crystal, symmetry, case, method, remark, result
Au, Fm-3m, "in tension along [110], other stresses relaxed", DFT-r2SCAN, -, lateral strain normal to both the tensile axis and [001] at 7.5% elongation -0.4 %
reaction chd* → cyclo[CH2CHCHCHCHCH]* + H* on Si-terminated Mo5Si3(110), -, "chd: 1,3-cyclohexadiene", harmonic transition-state theory on RPBE//rev-vdW-DF2, "the barrier may be too low, as DFT didn't follow the whole path", "log10(k_1/s⁻¹), forward step, T = 200 °C 5.3; log10(k_1/s⁻¹), forward step, T = 300 °C 6.7; log10(k_1/s⁻¹), forward step, T = 400 °C 7.7; log10 of the reverse rate coefficient in s⁻¹ per surface site at 300 °C, for unit coverages of the reacting species 8.4; log10 of the fraction of gas-phase collisions with the surface that lead to reaction at 300 °C -8.1"
a-InGaZnO4 (cooling rate 270 K/ps), -, "In atom (bonded to 5 O; 3.62 Å from the defect) at an O vacancy holding one H (charge -1; as H on metal; the missing O was bonded to 2 In, 1 Ga and 1 Zn; nearest metals In at 1.9 Å, Ga at 1.9 Å, Zn at 2.0 Å, In at 2.7 Å and Ga at 3.6 Å)", LAK on r2SCAN geometries, "such values missed their lab check, which had only other elements; a learned potential made the glass; it may ionize in a larger cell; metals trap two of the electrons, and in HSE06 such forms are almost never as stable as charge +1; the sign means little, as η is near 1", ¹¹⁵In quadrupole coupling C_Q (eQV_zz/h) 268 MHz
elementary step RuCl4* + Si* → RuCl3* + SiCl* on Ru(0001), -, -, rev-vdW-DF2, "close to its periodic image, so may depend on the cell's size", "transition-state Ru–Cl bond length for the bond being broken 3.01 angstrom; Cl–Si distance in the transition state, forming bond 2.56 angstrom; magnitude of the imaginary frequency at the transition state in the rigid-slab approximation 115 1/cm; net Bader charge of the adsorbate at the transition state -0.73 e; change in forward activation energy on including zero-point energy -0.03 eV"
an O vacancy near the interface of amorphous SiO2 on amorphous InGaZnO4, -, "2.2 Å into the amorphous InGaZnO4 from interface 2, total charge 0, reaction: the O vacancy + H2 → 2 H on its cations", RPBE + transition-state theory with a kT/h prefactor, one path at one site in one model; an end point may not be fully relaxed; not checked against measurements, log10(k_f/s⁻¹) with zero-point energy correction at 125 °C 1.0; log10(k_f/s⁻¹) with zero-point energy correction at 400 °C 6.1
clean Cu(111), -, "ordered monolayer of the sulfonic acid C18H38O3S (R-SO3H → RSO3* + ½ H2, R = octadecyl), 5.21 molecules per nm², 2 per cell", rev-vdW-DF2, this kind of calculation missed its lab check; such changes were mostly too negative, overlayer-induced change in work function ΔW -0.56 eV
gas-phase dissociative ionization e⁻ + Ta(NtBu)(NEtMe) → Ta(NEtMe) + NtBu⁺ (rearranged) + 2 e⁻, -, -, B2GP-PLYP-D3(BJ)//ωB97X-D3(BJ), not checked against measurements; spin-contaminated, thermochemical threshold at 0 K 12.32 eV
amorphous In-Ga-Zn-O (In:Ga:Zn = 1:1:4), -, "Ga atom (neighbours O at 1.85, 1.85 and 1.87 Å; nearest metal Zn at 3.07 Å; 1.76 Å from the defect) with the most spin in its sphere at an O vacancy (charge +1; the missing O was bonded to 1 Ga and 2 Zn; nearest metals Ga at 1.8 Å, Zn at 2.0 Å, Zn at 2.3 Å, Zn at 3.1 Å and Zn at 3.1 Å)", LAK on r2SCAN geometries, not checked against measurements; a learned potential made the glass; the isotropic part lacks core polarization; this form is never the stable one in HSE06, ⁶⁹Ga Fermi-contact hyperfine constant 2070 MHz; smallest-magnitude principal component of the ⁶⁹Ga HFC tensor 1996 MHz; ⁶⁹Ga HFC tensor principal value of intermediate magnitude 1998 MHz; principal value of A(⁶⁹Ga) with the largest magnitude 2216 MHz
amorphous oxide of Ga and Zn in the atomic ratio 5:1, -, "O vacancy holding one H (charge 0; as H on metal; the missing O was bonded to 3 Ga; nearest metals Ga at 1.6 Å, Ga at 1.8 Å, Ga at 2.3 Å, Ga at 3.4 Å and Ga at 3.5 Å)", DFT-HSE06, not checked against measurements; a learned potential made the glass, E_q − ½(E_(q−1) + E_(q+1)) (> 0: charge state q never stable) 1.09 eV
MoOCl4* → MoOCl3* + Cl* on Mo(110) precovered with 8.0 Cl/nm², -, 1.12 nm² cell, harmonic transition-state theory on rev-vdW-DF2, "this method missed its lab check on clean surfaces' barriers; the layer rearranges into a higher form than its reference, and a lower one may exist; an adsorbed state may be short-lived; only an estimate, as no saddle converged; may be too fast, as any rise to the separated fragments isn't counted", "log10(k_1/s⁻¹), forward step, T = 200 °C 11.7; log10(k_1/s⁻¹), forward step, T = 300 °C 12.2; log10(k_1/s⁻¹), forward step, T = 400 °C 12.5"
"SiO2(0001) (α-quartz, 9.7 geminal SiOH/nm²)", -, "ordered monolayer of the aminosilane C8H21NSi (O-H* + R-SiMe2(NMe2) → O-SiMe2R* + HNMe2, R = butyl), 1.95 molecules per nm², 2 per cell", BEEF-vdW on rev-vdW-DF2 geometries, this kind of calculation missed its lab check; such changes were mostly too negative, coating-induced vacuum level shift without band bending -0.85 eV
CCN* → CN* + C* on the Si-terminated (011) surface of MnP-type RhSi (b < a < c), -, -, RPBE//rev-vdW-DF2, not checked against measurements, "reaction energy E_rxn, non-interacting separate adsorbates 0.30 eV"
bixbyite indium oxide, No. 206, "interstitial F atom, charge 0, spin 1/2, about C1 symmetry, nucleus: In with 6 O at 2.12 to 2.27 Å, 2.27 Å from the atom with the most spin", DD-PBE0 on HSE06 geometries, the isotropic part lacks core polarization, isotropic hyperfine coupling constant a_iso for ¹¹⁵In -58.6 MHz; b(¹¹⁵In) (A∥ = a + 2b) -1.98 MHz
the reaction Ta(CH3)I4* → TaI4* + CH3* on Al-terminated Al3Ta(110), -, -, rev-vdW-DF2, this method puts whole depositions too far uphill, "reaction energy E_rxn, non-interacting separate adsorbates -1.02 eV"
"InSe (monolayer, freestanding) with CO in place of one selenium atom", -, -, DFT-HSE06, "such sites, shapes and spins missed their lab check", total magnetic moment (spin only) in charge state +2 0.0 Bohr magnetons; total magnetic moment (spin only) in charge state +1 1 Bohr magnetons; total magnetic moment (spin only) in charge state 0 0.0 Bohr magnetons; total magnetic moment (spin only) in charge state -1 1 Bohr magnetons; total magnetic moment (spin only) in charge state -2 0.0 Bohr magnetons
V_O defect in the interface region of a-Al2O3 on a-InGaZnO4, -, 2.0 Å into the amorphous Al2O3 from interface 1, DFT-HSE06, one site in one model; shallow levels aren't counted; a lower structure may be missing, stable charge q between the valence and conduction band edges of a-InGaZnO4 2 e
amorphous oxide of In and Ga in the atomic ratio 1:5, -, "O atom (bonded to 1 In and 2 Ga; 2.58 Å from the defect) at an O vacancy holding one H (charge +1; as H on metal; the missing O was bonded to 1 In and 3 Ga; nearest metals Ga at 2.0 Å, In at 2.3 Å, Ga at 2.4 Å, Ga at 2.9 Å and In at 3.6 Å)", DFT-r2SCAN, such values missed their lab check; a learned potential made the glass, C_Q (e²qQ/h) of ¹⁷O 3.46 MHz; EFG asymmetry parameter η 0.64
zincblende zinc sulfide, No. 216, "interstitial H atom paired with an interstitial H atom, in its lowest form at each charge", DFT-HSE06, the pair may not be bound; not checked against measurements, "(+2/0) charge transition level above the VBM at -1.5% hydrostatic volume change 0.702 eV; (+2/0) charge transition level above the VBM at +1.5% hydrostatic volume change 0.864 eV; ε(+2/0) − E_VBM at -2% (001) biaxial strain, lowest-energy orientation 0.659 eV; ε(+2/0) − E_VBM at +2% (001) biaxial strain, lowest-energy orientation 0.789 eV; defect level E(+2/0) − E_v in the most stable orientation, uniaxially stressed along [110] to -1% strain 0.724 eV; defect level E(+2/0) − E_v in the most stable orientation, uniaxially stressed along [110] to +1% strain 0.788 eV"
hydroxylated monoclinic HfO2(-111) with terminal and bridging OH densities of 2.3 and 2.3 nm⁻² respectively, -, "band of the Hf-O stretch of OH bonded to two Hf (mixed with the skeletal bend at Hf bonded to two Cl and four O; one mode per cell) at the reacting site after the step O-HfCl3* + H2O → O-HfCl2(OH)* + HCl (earlier: HfCl4 binds at O-H and loses Cl as HCl), 1.3 nm² cell", rev-vdW-DF2, the product may have lower forms, mean length of the bonds involved in the stretch 2.162 angstrom
the reaction SiHI2* → SiI2* + H* on Si-terminated NbSi2(10-12), -, -, rev-vdW-DF2, this method missed its lab check, forward activation barrier from the adsorbed reactant 0.21 eV
amorphous In-Ga-Zn oxide (In:Ga:Zn = 1:2:1), -, "In atom (neighbours O at 2.11, 2.12, 2.16, 2.16 and 2.21 Å; nearest metal Zn at 3.12 Å; 3.65 Å from the defect) at an O vacancy holding one H (charge 0; as H on metal; the missing O was bonded to 3 In and 1 Ga; nearest metals Ga at 2.2 Å, In at 2.4 Å, In at 2.5 Å, In at 2.6 Å and Zn at 3.1 Å)", LAK on r2SCAN geometries, a learned potential made the glass; it may ionize in a larger cell; this form is never the stable one in HSE06, atomic s spin population ρ_s in the PAW sphere 0.002 electrons; α minus β p-electron population in the atom's PAW sphere 0.000 electrons; d-orbital spin population in the atom's PAW sphere 0.000 electrons
TiSi2, Fddd, "(110) surface, C54 structure, axes b < a < c, 16.5 Å slab, relaxed in the 1×1 cell, cut between atomic planes 0.72 Å apart, with Si outermost on both sides, for the Ti atom 0.74 Å below the outermost atom", DFT-r2SCAN, r2SCAN probably overstates the clean faces' magnetism, z − z_bulk (z along the outward surface normal) 0.00 angstrom; in-plane displacement from the bulk position 0.10 angstrom; Bader charge 1.22 e; nearest Ti–Si separation 2.505 angstrom
CuAu-ordered Ga0.5Al0.5As, No. 115, "interstitial P atom, an ordered alloy", r2SCAN with HSE06 band edges, a lower state may be missing; a charge may not be stable, no-phonon line energy for electron trapping by the defect in charge state 0 1.02 eV; Franck–Condon shift for electron capture at charge 0 0.20 eV; average vibrational quantum for electron capture by a centre of charge 0 32 meV; lower limit on the Huang–Rhys factor for electron capture by a center of charge 0 6.4; classical energy barrier to non-radiative electron capture by the defect in charge state 0 0.82 eV; PL band width W(300 K) for electron capture by the 0 state 0.26 eV
"TiN(111), with a full layer of O in the places of the next N, and H on one O in three", -, "N atom (in C7H18NSi, which has no bond to the surface; bonded to H, 2 C and Si; donating an H bond to O) of reacted trimethyl(pyrrolidino)silane (turned into C7H18NSi (with H from the slab, with no bond to the surface)), coverage 1.08 per nm²", RPBE ΔSCF on r2SCAN+rVV10 geometries, "its lab check passed, but had no case like this; an idealized termination; other products may be lower; the hole is probably overscreened in this small cell; a charge-transfer final state, so the main line may lie higher", N 1s core-level binding energy relative to E_F (calibrated against one experimental peak) 401.74 eV; ΔBE(N 1s) vs. the substrate peak 4.52 eV